Computed values

- TaAs (I41md), free-standing 0.59 nm thick (001) film, 4 atomic layers, unlike faces with the top one Ta-terminated, with 8.4 N atoms/nm² adsorbed in an ordered layer on the top face, 300 K, current along the more conductive in-plane <100> axis: r²SCAN (remark: not checked against measurements) ballistic conductance per unit width 6.25 G₀/nm, area-specific ballistic conductance G_bal/A 0.827 ×10¹⁵ S/m², ballistic conductance per unit area relative to bulk 20.3, fraction of bulk conductivity at the same constant scattering time 13.6
- triniobium aluminide (Pm3̄n), free-standing (100) nanofilm (thickness 1.24 nm), 9-atomic-layer film at 300 K, mixed Al–Nb termination at each surface, current flow along the less conducting <100> direction in the film plane: r²SCAN (remark: not checked against measurements; magnetic here, unlike the bulk, perhaps spuriously; functionals differ widely on its moments) ballistic conductance per unit width for a Fermi level shift of -0.2 eV 7.65 G₀/nm, ballistic conductance per unit width for a Fermi level shift of -0.1 eV 8.62 G₀/nm, ballistic conductance per unit width for a Fermi level shift of +0.1 eV 7.93 G₀/nm, ballistic conductance per unit width for a Fermi level shift of +0.2 eV 8.43 G₀/nm
- rhodium silicide (Pnma), free-standing (010) nanofilm (thickness 0.77 nm), conduction along [100] at 300 K, 5 atomic planes thick: PBEsol + non-self-consistent spin-orbit coupling on rescaled r2SCAN geometries (remark: not checked against measurements; functionals differ widely on its moments) ballistic conductance per unit width for a Fermi level shift of -0.2 eV 2.88 G₀/nm, ballistic conductance per unit width for a Fermi level shift of -0.1 eV 3.62 G₀/nm, ballistic conductance per unit width for a Fermi level shift of +0.1 eV 2.57 G₀/nm, ballistic conductance per unit width for a Fermi level shift of +0.2 eV 2.94 G₀/nm
- nickel (Fm3̄m), free-standing (100) nanofilm (thickness 0.52 nm), conduction along [001] at 300 K, 3 atomic planes thick: GGA-PBEsol (remark: not checked against measurements) ballistic conductance per unit width for a Fermi level shift of -0.2 eV 11.3 G₀/nm, ballistic conductance per unit width for a Fermi level shift of -0.1 eV 11.2 G₀/nm, ballistic conductance per unit width for a Fermi level shift of +0.1 eV 11.7 G₀/nm, ballistic conductance per unit width for a Fermi level shift of +0.2 eV 10.2 G₀/nm